Task: estimate the r2SCAN+SOC result for tetragonal Ta4W5 (#139).
Answer: mean atomic volume 16.7 Å3/atom

Q: What does SevenNet-0 (machine-learned potential) give for tetragonal Ac2HfN2Te2 (#139) (remark: without LO-TO splitting)?
A: The maximum zone-center phonon frequency (no LO-TO splitting) is 380 1/cm.

Task: estimate the HSE06 result for trigonal Sb2Ga2P3As (#156).
Answer: computed band gap E_g 0.00 eV

Q: What does B3PW91 give for thiourea phase I (CH4N2S)?
A: The computed band gap E_g is 4.97 eV.

Q: What does PBEsol+DMFT give for MnFeRhGe (F-43m) (-1.6% biaxial strain in the (111) plane)?
A: The max. long-lived d moment (PM state) is 3.401 μ_B and the highest instantaneous on-site magnetic moment of the d electrons is 3.590 μ_B.

Q: What does r2SCAN give for monoclinic TiPtGe (#11) (on the lattice of VPtGe)?
A: The nearest-neighbor distance averaged over all atoms is 2.531 angstrom and the average distance from the Ti site to its 12 nearest neighbors is 2.720 angstrom.

Q: What does r2SCAN give for tetragonal Pt6AgAuZn4 (#139)?
A: The mean atomic volume is 14.9 Å3/atom.

Q: What does PBEsol give for triclinic Ag2Zn2AlGaSe6 (#1)?
A: The frequency of the lowest Γ-point optical mode (negative values denote imaginary frequencies) is 33.87 1/cm.